Computed values

DFT (PBEsol) gives Ca<sub>4</sub>S<sub>3</sub> (R-3m) an average volume per atom of 25.1 Å³/atom.
HSE06 hybrid DFT gives Ni<sub>6</sub>AgCu (C2/m) a theoretical bandgap energy of 0.00 eV.